Computed values

[r²SCAN+rVV10] La,Si-codoped m-ZrO₂ (P21/c), 6.25% La and 3.12% Si per cation site, compensating V_O on 1.56% of O sites, relaxed lattice parameters and positions (zero stress), one Zr₂₉La₂SiO₆₃ SQS, no configurational averaging (remark: not checked against measurements; the monoclinic phase is strongly distorted): shortest edge length of the pseudo-cubic unit cell = 5.192 angstrom, length of the middle pseudocubic axis = 5.201 angstrom, longest cell edge in the pseudocubic setting = 5.376 angstrom